Calculated properties

r2SCAN run on Cu2SiSSe2 (space group Cmc21), In_Si, 1 out of 6 finished: substitution energy = -0.2 eV
LDA run on SrBi2Al2O7 (space group R32), Ge_Al, 1 out of 8 (remark: doubtful: it includes the strain energy of another functional's geometry) finished: substitution energy = 4.6 eV
PBEsol run on α-Sr2VO4 (space group I4/mmm), Pt_V, 1 out of 5 finished: substitution energy = 6.3 eV
SevenNet-0 (machine-learned potential) run on La5Ru3Ga2 (space group I213), Zn_Ga, 1 out of 8 finished: substitution energy = 0.6 eV
MACE-MPA-0 (machine-learned potential) run on Zn2InPN4 (space group Pmn21), Hg_In, 1 out of 4 finished: substitution energy = 2.5 eV
r2SCAN run on Rh7In (space group Fm-3m), Ag_In, 1 out of 4 finished: substitution energy = 1.9 eV
PBEsol run on Y2Si2O7 (space group P21/m), Se_O (site 5 of 5), 1 out of 28 (remark: doubtful: the cell isn't fully relaxed) finished: substitution energy = 4.8 eV
r2SCAN+SOC run on α-MoB2 (space group P6/mmm), Sc substituting for Mo, 1 in 8 finished: substitution energy = -3.1 eV